Simulation summary

When Al(Me-amd)(C2H5)2/RhAl(110) (Al/Rh termination) (Me-amd: N,N'-dimethylacetamidinate) is calculated with rev-vdW-DF2, the Al–N bond distance in the adsorbate is 2.16 angstrom and the largest C-N bond length inside the adsorbate is 1.49 angstrom.